formula & space group & system & functional & remark & result \\
\hline
reactant complex (RC) for the insertion reaction InF3 + SiHCl → In(SiHClF)F2 in the gas phase & - & singlet state & PW6B95-D3(BJ)//ωB97X-D3(BJ) & not checked against measurements & relative enthalpy at 298 K (vs. separated reactants) -170.0 kJ mol⁻¹ \\
ferroelectric orthorhombic hafnium oxide & - & (Ti_Hf + F_O) complex, charge +2, spin 1/2, on the O site with 3 Hf at a mean 2.10 Å, about C1 symmetry, nucleus: O with 3 Hf at 2.05 to 2.17 Å, 2.78 Å from the atom with the most spin & DFT-HSE06 & the electron may be partly the host's own & isotropic ¹⁷O hyperfine constant A_iso -4.11 MHz; uniaxial hyperfine constant b of the oxygen-17 nucleus (A∥ = a + 2b) -4.50 MHz; e²qQ/h for ¹⁷O 1.12 MHz; electric field gradient asymmetry parameter 0.65; local spin population from Voronoi analysis 0.024 electrons; atomic s spin population ρ_s (PAW sphere) 0.001 electrons \\
amorphous In-Ga-Zn-O (In:Ga:Zn = 2:1:3) & - & Zn atom (bonded to 4 O and 1 H; to 4 O without the defect; 1.81 Å from the defect) at two interstitial H from a split H2 (charge 0; as one H on metal and a hydroxyl; the metals nearest to either H are Zn at 1.7 Å, Zn at 1.8 Å, Zn at 2.2 Å, In at 2.6 Å and In at 2.8 Å) & DFT-r2SCAN & such values missed their lab check; a learned potential made the glass & ⁶⁷Zn C_Q 4.9 MHz; quadrupolar asymmetry parameter η_Q 0.68 \\
anatase TiO2 co-doped with 1 Er on Ti and 1 F on O sites per 16 formula units & - & stress-free Pm cell, most stable ordering found, in the frame of the ideal anatase cell with a ≤ b & DFT-PBEsol & the same calculation in r2SCAN+rVV10 missed its lab check; functionals disagree on whether it's polar; the cell is polar, so this may be a frozen ferroelectric's response & ω_soft (E ∥ a) 237 cm⁻¹; frequency of the soft mode polarized along b 230 cm⁻¹; soft-mode frequency along the c axis 281 cm⁻¹; Δε_soft/ε_ion along a 0.59; b-axis soft-mode contribution normalized to the b-axis ionic dielectric constant 0.36; soft-mode dielectric strength normalised to the sum over all polar phonons (E ∥ c) 0.12 \\
wurtzite gallium nitride & P63mc, No. 186 & (O_N + Mn_Ga) complex, charge 0, spin 5/2, about Cs symmetry, nucleus: Mn with 3 N at 2.05 Å and 1 O at 2.16 Å, part of the defect and with the most spin & DFT-HSE06 & transition-metal guests' couplings missed their lab check; the orbital term is left out, and may be large & isotropic hyperfine constant a of ⁵⁵Mn -100 MHz; A_aniso(⁵⁵Mn) (A∥ = A_iso + 2A_aniso) -2.48 MHz \\
ceria (CeO2) & Fm-3m, No. 225 & Pd_i & G0W0@r2SCAN + r2SCAN relaxation energies & a lower state may be missing; less sure for a partly filled d or f shell; r2SCAN misplaces the host's 4f levels; a charge may not be stable; the host's gap may be too narrow; a doubtful quasiparticle; not converged with the cell's size; not checked against measurements & ε(+/0) − E_v 2.54 eV; ε(0/-) − E_v 3.07 eV \\
copper & Fm-3m, No. 225 & ordered alloy with Ir on 1 of 16 Cu sites, Cu15Ir (neutral, Im-3m), loaded in tension along [110] with the transverse and shear stresses relaxed & DFT-r2SCAN & - & volume change at 1% tensile strain 0.3 %; volume change at 2.5% tensile strain 0.7 %; volume change at 5% tensile strain 1.2 %; volume change at 6.2% tensile strain 1.4 %; volume change at 7.5% tensile strain 1.5 %; volume change at 8.1% tensile strain 1.5 % \\
pristine Al(111) after an uptake of 4.8 H atoms nm⁻² & - & recoil ejection of AlH from the surface, kick along the outward surface normal applied to AlH as a unit, 3 Al-Al and 2 Al-H surface bonds, Al 1.49 Å beneath the topmost atom, 0.83 nm² supercell, T = 0 K & DFT-r2SCAN & - & mean length of its Al-Al bonds to the surface before the kick 2.71 Å; mean Al–H anchoring bond length, pre-kick 1.70 Å; Al-H bond length within the group before the kick 1.58 Å; net Bader charge on the group before the kick 1.00 e; net Bader charge of the kicked aluminum atom prior to recoil 1.67 e; mean Bader charge on the bonded Al neighbors before the kick 0.31 e \\
thermal ALD of NiAl on Al-terminated NiAl(100) from Ni(EtCp)2, then Al(CH3CH(CH2)CH3)3 & - & doses: 10 Pa for 2 s then 100 Pa for 10 s, with 5 s purges & a mean-field microkinetic model on rev-vdW-DF2 (worse than guessing on published processes) & this model missed its lab check; the model has no sink for the precursor's carbon, so any that stays limits growth; the cycles deposit an excess of the co-reactant's metal, with solid Al4C3 favoured; the co-reactant alone keeps depositing its own metal; not yet steady & net GPC (Al, 300 °C) 5100 atoms/nm²; net GPC (Ni, 300 °C) 0.091 atoms/nm² \\
an As dangling bond (backed by two Ga and one In) near the interface of Al2O3 on In0.5Ga0.5As(110) & - & 1.1 Å into the In0.5Ga0.5As from interface 2, the lower (110) face of In0.5Ga0.5As against Al2O3, total charge 0, reaction: As-H → bare As + H in a nearby bond & RPBE + transition-state theory with a kT/h prefactor & one path at one site in one model; not checked against measurements & log10 of the ZPE-corrected forward rate constant in s⁻¹ at 125 °C 4.7; log10 of the ZPE-corrected forward rate constant in s⁻¹ at 400 °C 8.3 \\
hydroxylated hexagonal La2O3(0001), with 10.0 OH per nm² & - & surface O atom (bonded to 5 La; 3.4 Å below the adsorbate-free surface's top heavy atom) beside the adsorbed product of the step O-H* + O-AlMe2* → (O)2AlMe* + CH4 (earlier: AlMe3 monomer binds at O-H and loses Me as CH4), coverage 0.83 per nm² & r2SCAN+rVV10 & one of several forms of this termination; the surface is metastable, as it has a lower form; the product may have lower forms & minimum O–La bond length 2.42 Å; longest O-La bond distance 2.95 Å \\
the gas-phase oxidative addition RuCl2(CO)2 + HI → RuHCl2I(CO)2 & - & - & ωB97X-D3(BJ) & - & r_I–H (broken bond, product geometry) 2.29 Å; I–H Mayer bond order in the product (broken bond) 0.07; interatomic distance R(Ru-I) of the newly created bond in the product 2.65 Å; MBO(Ru–I) for the new bond in the product 1.02; interatomic distance R(Ru-H) of the newly created bond in the product 1.55 Å; MBO(Ru–H) for the new bond in the product 0.82 \\
zinc-blende CdTe & F-43m & interstitial Mo, in the growth that favours it most, with chemical potentials relative to the elements of 0 eV for Mo & r2SCAN+rVV10 with HSE06 band edges & a lower state may be missing; the defect may not keep this charge in a larger cell; an unsure finite-size correction; not checked against measurements & E_f(q = +4, E_F = E_VBM) 2.11 eV \\
reaction Mo(C6H6)2* + O* → Mo(cyclo[CCHCHCHCHCH])(C6H6)* + OH* on Mo(110) & - & - & harmonic transition-state theory on RPBE//rev-vdW-DF2 & an adsorbate's ring lies on the surface, and has nearly left its metal & log10 of the reverse rate constant in s⁻¹ at 300 °C, per site at unit coverages -11.2 \\
Ni_3 adsorbed on TMS-functionalized α-cristobalite SiO2(101) (2.4 O-TMS and 2.4 OH groups per nm²) & - & lowest-energy isomer identified, without surface reaction & r2SCAN+rVV10 & this method missed its lab check; an atom lies within the surface; rests on an intact structure that is metastable against reacting with the surface & energy per metal atom referenced to the bulk phase of the metal 2.50 eV; binding energy per atom relative to free atoms (positive = bound) 2.35 eV \\
CoSi2 & Fm-3m & free-standing 1.24 nm thick (100) film, 9 atomic layers, both faces Si-terminated, with 7.1 O atoms/nm² adsorbed in an ordered layer on the top face, 300 K, current along [011] & DFT-r2SCAN & not checked against measurements; magnetic here, unlike the bulk, perhaps spuriously & width-normalized ballistic conductance 8.98 G₀/nm; ballistic conductance normalised to cross-sectional area 0.561 ×10¹⁵ S/m²; ratio of ballistic conductance per cross-sectional area to that of the bulk 0.703; conductivity normalised by its bulk value at the same constant τ 0.527; relative contribution of the majority spin channel to the total ballistic conductance 53 %; fraction of the adsorbate-free film's ballistic conductance along the same lattice direction 0.684 \\
4H-SiC & P63mc & B on C's site next to Ga on Si's site, 4H polytype, charge -1, spin 1/2, on the hexagonal site of Si and the quasi-cubic site of C, about Cs symmetry, nucleus: B with 3 Si at 1.91 Å and 1 Ga at 2.12 Å, part of the defect and with the most spin & r2SCAN on HSE06 geometries & in a test radical the isotropic part was over 25% off the all-electron value & a_iso(¹¹B) 40.3 MHz; dipolar hyperfine coupling T of ¹¹B (A∥ = a_iso + 2T) 28.0 MHz \\
ZrB2 & P6/mmm & C trapped at a vacancy of B, C next to 3 B & r2SCAN+rVV10 on rescaled r2SCAN geometries & not checked against measurements & ZPE-uncorrected E_bind(C_i–vacancy) with attraction taken as positive 6.04 eV; C–vacancy binding energy (relative to interstitial C, positive for attraction, with r2SCAN ZPE correction) 6.09 eV \\
zinc blende GaN co-doped with 4.17% Li and 4.17% Nb on the cation sites & - & zero pressure, one Ga44Li2Nb2N48 SQS & r2SCAN+rVV10 & - & cell volume divided by the number of cation sites 22.89 Å^3 \\
CoCp(CO)2 adsorbed on fluorinated anatase TiO2(101), with 5.2 terminal F and 5.2 bridging F per nm² & - & molecularly adsorbed at 0.86 per nm² & rev-vdW-DF2//r2SCAN+rVV10 & not checked against measurements; the gap nearly closes, so it's sensitive to the cell and method & adsorption energy (negative if bound) -0.60 eV \\
one Mn adatom on the Ru(0001) surface biaxially compressed by 3% & - & - & DFT-PBEsol & not checked against measurements & adatom migration barrier for hopping in the most favourable direction 0.163 eV \\
Ti & P63/mmc & Os on Ti's site & PBEsol on r2SCAN geometries & not checked against measurements & heat of solution of Os from bulk osmium -0.34 eV \\
antipolar o-HfO2 (Pbca) with 6.25% Gd cation substitution compensated by 1.56% vacancies on the O sublattice & - & Hf30Gd2O63 SQS supercell, one configuration, matched to the polar phase's (111) plane at +2% biaxial strain, own lowest-energy orientation & DFT-PBEsol & not checked against measurements & total energy difference with respect to the Pca2_1 ferroelectric film -8.9 meV per formula unit \\
Ge(100)-(2×1), with one H on each dimer atom & - & recoil ejection of GeH from the surface, kick along the outward normal to the group GeH as a whole, which has 3 Ge-Ge bonds to the surface and whose Ge lies 1.45 Å below the highest atom, 1.28 nm² cell at 0 K & HSE06 on r2SCAN geometries & the same calculation in r2SCAN missed its lab check on differences between elements' cohesive energies & energy to remove a neutral GeH fragment to infinity without any relaxation 5.93 eV \\